[HSE06 hybrid DFT] L12 Cu₃Au, Si on the Au site (Si_Au), 1 in 8: D(E) averaged from about 0.4 eV below to about 0.4 eV above E_F = 0.229 states/eV per atom
[MS-PBEl] SnLa₂Ge₂ (space group P4/mbm): D(E) averaged from about 0.4 eV below to about 0.4 eV above E_F = 0.451 states/eV per atom
[optB86b-vdW] FeCrTa₂ (space group Fm3̄m): D(E) averaged from about 0.4 eV below to about 0.4 eV above E_F = 0.680 states/eV per atom
[TM] Bi₄In₂Ba₃ (space group C2/m): D(E) averaged from about 0.4 eV below to about 0.4 eV above E_F = 0.272 states/eV per atom